Computed values

HfGaS in P4/nmm, neutral Ga-on-S antisite, 24-atom cell by HSE06 hybrid DFT -> mean density of states in a window of roughly ±0.4 eV centred on E_F 0.234 states/eV per atom
LaPtPd4 in Cmmm by AM05 -> mean density of states in a window of roughly ±0.4 eV centred on E_F 0.737 states/eV per atom
4H-niobium(IV) selenide in P-6m2, hexagonal by HSE06+D3(BJ) -> mean density of states in a window of roughly ±0.4 eV centred on E_F 0.619 states/eV per atom
Ti3Se4 in P63/m, hexagonal, Al dopant on a Ti site (AlTi), 1-in-12 replacement by GFN1-xTB (tight binding) -> mean density of states in a window of roughly ±0.4 eV centred on E_F 2.616 states/eV per atom
ordered W0.2Mo0.8N in P-6m2, hexagonal, C dopant on a N site (CN) (site 3 of 3), 1-in-20 replacement by optPBE-vdW -> mean density of states in a window of roughly ±0.4 eV centred on E_F 0.559 states/eV per atom
CoNiMg2Sb2 in Ibam, orthorhombic by HISS -> mean density of states in a window of roughly ±0.4 eV centred on E_F 0.189 states/eV per atom, spin polarisation of the electronic states near the Fermi level 6.92 %, maximum site-projected spin moment 1.852 μ_B
PtCuSrGe2 in I-4m2, tetragonal, Bi dopant on a Ge site (BiGe), 1-in-10 replacement by r2SCAN meta-GGA -> mean density of states in a window of roughly ±0.4 eV centred on E_F 0.387 states/eV per atom
SnGe11 in R3, N substituting for Ge (site 2 of 7), 1 in 44 by GFN1-xTB (tight binding) -> mean density of states in a window of roughly ±0.4 eV centred on E_F 0.170 states/eV per atom
Sn6CGe5 in P1, triclinic, Si dopant on a Ge site (SiGe) (site 5 of 5), 1-in-10 replacement by DFT-LDA -> mean density of states in a window of roughly ±0.4 eV centred on E_F 0.155 states/eV per atom
AlCu6Mg in P-6m2, hexagonal, neutral antisite Mg on the Cu sublattice (MgCu) (site 2 of 2), supercell of 24 atoms by AM05 -> mean density of states in a window of roughly ±0.4 eV centred on E_F 0.306 states/eV per atom
RuFeCaSiP in Imm2, orthorhombic by mBEEF -> mean density of states in a window of roughly ±0.4 eV centred on E_F 0.584 states/eV per atom
Ga3Ti10As3 in P-62m, hexagonal, neutral vacancy on the Ti sublattice (VTi) (next to 3 As, 3 Ga and 2 Ti), supercell of 48 atoms by HSE12 -> mean density of states in a window of roughly ±0.4 eV centred on E_F 0.400 states/eV per atom
Ni2AuIn in P4/mmm, Ag substituting for Au, 1 in 8 by r2SCAN+rVV10 (remark: doubtful: the average over energy may be far from the value at the Fermi level itself, and can even change the other way) -> mean density of states in a window of roughly ±0.4 eV centred on E_F 0.532 states/eV per atom
RuCrV6 in P4/mmm, tetragonal by DFT-LDA -> mean density of states in a window of roughly ±0.4 eV centred on E_F 1.074 states/eV per atom
SrPt4Ge12 in Im-3, Au substituting for Pt, 12.5% Au by BEEF-vdW -> mean density of states in a window of roughly ±0.4 eV centred on E_F 0.494 states/eV per atom
Ni3Ti5 in P4/mmm, tetragonal, Sc dopant on a Ti site (ScTi) (14-fold site), 1-in-20 replacement by r2SCAN+rVV10 -> mean density of states in a window of roughly ±0.4 eV centred on E_F 0.991 states/eV per atom